Simulation summary

When the aqueous cleavage of the Sn-O bond of Sn(CH3)2(OH)-OSn(OH)2CH3 (a cluster model of a tin-oxo resist) by H2O2 (keeping its O-O bond) (3 additional explicit water molecules, 1 M etchant, pathway in which the metal first binds the incoming group) is calculated with PBE0-D3(BJ)/SMD//B3LYP-D4 (remark: this method missed its lab check; the change with temperature is unreliable; rough, as its top isn't a saddle; the metal has fewer neighbors than in many solids, so may react far more easily than its film; the metal may hold too few waters; ωB97M-V's barriers on metals are below measured ones; forms with a further bridge, which can be much lower, were left out), the log10 of the per-bond transition state theory rate in s⁻¹ at 80 °C in 1 M etchant is 8.5.
When Si-N bond breaking in silicon nitride (modeled by the cluster Si(NHSiH₃)₂(NH₂)-NH₂) by an aqueous etchant of HF plus HCl (3 extra explicit H2O, [preassociated etchant] = 1 M, associative mechanism) is calculated with PBE0-D3(BJ)/SMD//B3LYP-D4 (remark: this method missed its lab check; the change with temperature is unreliable; ωB97M-V's Si-N barriers are far below those from measured etch rates), the common logarithm of the transition-state theory (TST) rate per bond per second with 1 molar pre-associated etchant at 80 °C is 4.5.
We ran LC-ωPBE-D3(BJ)/SMD//B3LYP-D4 on the aqueous cleavage of the Ta-O bond of TaO(OH)2-OTaO(OH)2 (a cluster model of Ta2O5) by OH⁻ (2 further explicit waters, etchant at 1 mol/L, hydrolysis) (remark: this method missed its lab check; the change with temperature is unreliable; rough, as its top isn't a saddle; the metal has fewer neighbors than in many solids, so may react far more easily than its film; the metal may hold too few waters; ωB97M-V's barriers on metals are below measured ones; forms with a further bridge, which can be much lower, were left out) and found that its log10 of the per-bond transition state theory rate in s⁻¹ at 80 °C in 1 M etchant is 5.7.
We ran LC-ωPBE-D3(BJ)/SMD//B3LYP-D4 on the aqueous cleavage of the Si-N bond of Si(OH)3-NHSiH3 (a cluster model of silicon nitride) by H3PO4 (no further explicit waters, etchant at 1 mol/L, associative path) (remark: this method missed its lab check; the change with temperature is unreliable; ωB97M-V's Si-N barriers are far below those from measured etch rates) and found that its log10 of the per-bond transition state theory rate in s⁻¹ at 80 °C in 1 M etchant is 7.1 and its log10 of the per-bond transition state theory rate in s⁻¹ at 160 °C in 1 M etchant is 6.5.
When F⁻ attack on a Ga(OH)₂(H₂O)-OGa(OH)₂(H₂O) cluster representing Ga₂O₃ with Ga–O bond rupture in aqueous medium (3 additional explicit water molecules, 1 M etchant, pathway in which the metal first binds the incoming group) is calculated with ωB97M-V/C-PCM//B3LYP-D4 (remark: this method missed its lab check; the change with temperature is unreliable; the metal has fewer neighbors than in many solids, so may react far more easily than its film; the metal may hold too few waters; ωB97M-V's barriers on metals are below measured ones; forms with a further bridge, which can be much lower, were left out), the log10 of the per-bond transition state theory rate in s⁻¹ at 80 °C in 1 M etchant is 9.5.
When aqueous peracetic acid–HF oxidation of the Si–H bond of SiH(GeH₃)₂–H as a molecular model of SiGe (3 extra explicit H2O, preassociated etchant at 1 mol/L, concerted oxidation) is calculated with PBE0-D3(BJ)/SMD//B3LYP-D4 (remark: this method missed its lab check; the change with temperature is unreliable), the common logarithm of the transition-state theory (TST) rate per bond per second with 1 molar pre-associated etchant at 80 °C is -6.1.
We ran PBE0-D3(BJ)/SMD//B3LYP-D4 on the aqueous Si-N bond-breaking etch reaction between two HF molecules and the Si(NHSiH₃)(NH₂)₂-NHSiH₃ cluster model of SiN_x (3 extra explicit H2O, [preassociated etchant] = 1 M, associative mechanism) (remark: this method missed its lab check; the change with temperature is unreliable; probably overstates the barrier, as another protonated group would leave first; ωB97M-V's Si-N barriers are far below those from measured etch rates) and found that its common logarithm of the transition-state theory (TST) rate per bond per second with 1 molar pre-associated etchant at 80 °C is 5.8.
When the aqueous cleavage of the Ge-Ge bond of Ge(OH)2F-GeH3 (a cluster model of germanium) by water (3 further explicit waters, in pure water, associative path) is calculated with ωB97M-V/C-PCM//B3LYP-D4 (remark: this method missed its lab check; the change with temperature is unreliable; ωB97M-V's barriers for Ge and SiGe are far above those from measured etch rates), the decadic logarithm of the Eyring–Polanyi rate per bond in s⁻¹ at 80 °C in neat water is -12.8 and the decadic logarithm of the Eyring–Polanyi rate per bond in s⁻¹ at 160 °C in neat water is -9.6.